First-principles data

Formula	Case	Theory	Zero-point vibrational energy (ZPVE) correction to the barrier from the adsorbed state [eV]	Zero-point energy correction to the transition-state energy relative to the separated reactants [eV]	Zero-point correction to the co-adsorption energy of both molecules before reaction [eV]
SiO<sub>2</sub>(101) (α-cristobalite, 4.9 single silanols/nm²)	reaction O-Si(SiCl3)Cl2* + H2O + NH3 → O-Si(SiCl3)Cl(OH)* + NH3·HCl (co-reactant's ligand exchange; following O-H* + Si2Cl6 → O-Si(SiCl3)Cl2* + HCl; the grafted Si is bonded to one O of the surface; SiCl3 = trichlorosilyl), 1.63 nm² cell	r2SCAN+rVV10	-0.01	0.18	0.19